Simulation summary

[GGA-PBEsol] V₄Ru₄Ir₅(100) [I4/m, No. 87], 14.5 Å film: density of states within about 0.2 eV of the Fermi level = 0.984 states/eV per atom
[optPBE-vdW] Sc₅Pd₄Zn(110) [P4/mmm, No. 123], 4.6 Å film: density of states within about 0.2 eV of the Fermi level = 0.948 states/eV per atom
[SCAN+rVV10] RuRh3 [P4/mmm], (110) surface, 3.8 Å film: density of states within about 0.2 eV of the Fermi level = 1.912 states/eV per atom
[SOGGA] MgYPd, (001) film, about 13 Å thick (on the ordered crystal's own axes): density of states within about 0.2 eV of the Fermi level = 0.797 states/eV per atom
[optPBE-vdW] Ba₂PtPdGa₆ [R3̄m, No. 166]: density of states within about 0.2 eV of the Fermi level = 0.297 states/eV per atom
[rVV10] Ta₇Se₁₂ [C2/m, No. 12], two-dimensional structure, 1 layer: density of states within about 0.2 eV of the Fermi level = 0.520 states/eV per atom
[r²SCAN] Mn₃Cu₄Ge₂(101̄0) [P6̄2m, No. 189], 17.9 Å film: density of states within about 0.2 eV of the Fermi level = 0.354 states/eV per atom, spin polarisation near the Fermi level = -7.60 %, largest spin moment on one atom = 4.053 μB
[TM] NiAg₂Cu₄ [I4mm, No. 107]: density of states within about 0.2 eV of the Fermi level = 0.370 states/eV per atom